DFT results

| formula | space group | system | theory | remark | result | measured |
|---|---|---|---|---|---|---|
| MoAl5 | P6322 | - | PBE | - | formation energy from the elements -0.2 eV/atom | - |
| CsAg3Cl4 | Pm-3m | - | PBEsol | - | ρ 4.839 g/cm³; average nearest-neighbor distance ⟨d_NN⟩ 2.950 angstrom; lattice constant a 5.900 angstrom; mean nearest-neighbour (NN) distance of cesium for a coordination number of 6 2.950 angstrom; mean nearest-neighbour (NN) distance of silver for a coordination number of 6 2.950 angstrom | - |
| ScAl3N4(010) | Cm | 6.4 Å film | optB88-vdW | doubtful: it includes the strain energy of another functional's geometry | surface energy σ 2.1 J m⁻² | - |
| gamma-TiCu | P4/nmm | - | PBE | - | lattice constant a 3.127 angstrom; c-axis lattice parameter 5.925 angstrom | a = 3.12, c = 5.9 Å (γ, B11) |